{"formula": "rubidium potassium copper carbide RbKCu₂C₄", "sg": "P4̄m2, no. 115", "case": "at 6 GPa", "xc": "PET-OMAD-S (machine-learned potential)", "cell volume per atom [Å³/atom]": 18}